First-principles data

## layered hexagonal (held flat) AlN with Mg on 16.7% of the cation sites and Si on 16.7% of the cation sites, clamped to the wurtzite phase's (0001) plane at +3% biaxial strain, one quasi-random Al32Mg8Si8N48 cell
r²SCAN+rVV10 results
remark: not checked against measurements
relative energy with respect to the wurtzite film: 236.5 meV per formula unit